When Gd on Cu's site in CuAlS2 (P-4m2) is calculated with r²SCAN with HSE06 band edges, the number of unpaired spins in the +2 charge state (4f electrons not counted) is 0.00, the number of unpaired spins in the 0 charge state (4f electrons not counted) is 0.00, the number of unpaired spins in the -1 charge state (4f electrons not counted) is 1 and the number of unpaired spins in the -2 charge state (4f electrons not counted) is 0.00.

When Ga_Nd in BaNdGaO4 (P2_12_12_1) is calculated with r²SCAN with HSE06 band edges, the number of unpaired spins in the -1 charge state (4f electrons not counted) is 1.

When U_Tm in Tm6UO12 (R-3) is calculated with r²SCAN with HSE06 band edges (remark: further charges may be stable), the number of unpaired spins in the +1 charge state (4f electrons not counted) is 2.

When substitutional Ho on the Na site in RbNa₂TmF₆ (R3, No. 146) (3a position with (x, y, z) = (0, 0, 0.22)) is calculated with r²SCAN with HSE06 band edges, the number of unpaired spins in the +1 charge state (4f electrons not counted) is 1.

We ran r²SCAN with HSE06 band edges on Gd_Sr in Sr6ScAl(BO3)6 (R-3) and found that its number of unpaired spins in the +1 charge state (4f electrons not counted) is 0.00, its number of unpaired spins in the 0 charge state (4f electrons not counted) is 1 and its number of unpaired spins in the -1 charge state (4f electrons not counted) is 0.00.

We ran r²SCAN with HSE06 band edges on Gd_Ga in Ga2SiS (I-42d) and found that its number of unpaired spins in the +1 charge state (4f electrons not counted) is 1.